DFT results

Formula  Space group  System  Functional  Lattice constant a [angstrom]  c lattice constant [angstrom]  Average of the 3 shortest interatomic distances from the doping site [angstrom]  Relative change in volume per atom [%]
Hf₄SnS₃Se₇  P3m1, no. 156  substitutional P on the Se site (P_Se) (site 1 of 7), 4.76% P doping  r2SCAN+D3(BJ)  3.723  30.30  2.537  -1.153